First-principles data

At the PBE0-D3(BJ)//ωB97X-D3(BJ) level, the gas-phase dissociative electron attachment e⁻ + CH2FCF3 → CH2FCF2⁻ (as loosely held pieces) + F (parent molecule: 1,1,1,2-tetrafluoroethane) (remark: not checked against measurements) shows a thermochemical threshold at 0 K of 3.19 eV.